Simulation summary

| Crystal | Case | Method | Remark | Ionization energy without geometry relaxation [eV] | Adiabatic ionisation energy [eV] | Adiabatic electron affinity (optimised anion fragmented but still loosely held together) [eV] |
|---|---|---|---|---|---|---|
| gaseous MnCp(CO)2(PH3) | name: dicarbonyl(cyclopentadienyl)(phosphine)manganese | PBE0-D3(BJ)//ωB97X-D3(BJ) | not checked against measurements; the double hybrid and the other functionals disagree | 7.11 | 6.81 | 0.09 |